Computed values

NaLiSc2S4 (P3m1, #156), 1 + 1 superlattice | PBEsol | onset of the high-absorption region (α ≥ 10/μm): 2.405 eV | optical reflectance for 589 nm light: 29.56 % | RI at 589 nm: 3.383 | optical constant k at λ = 589 nm: 0.007 | RI at 193 nm: 1.684 | optical constant k at λ = 193 nm: 1.690
AlAg (P-6m2, #187), 1 + 1 superlattice | PET-MAD-S 1.6 (machine-learned potential) | G_Hill: 29.31 GPa | Hill-averaged Young's modulus: 79.48 GPa | Poisson's ratio (Voigt–Reuss–Hill average): 0.356 | longitudinal sound velocity v_l (polycrystalline): 4.398 km s⁻¹ | transverse sound velocity v_t of the polycrystalline aggregate: 2.082 km s⁻¹ | Debye temperature derived from elastic moduli: 273.6 K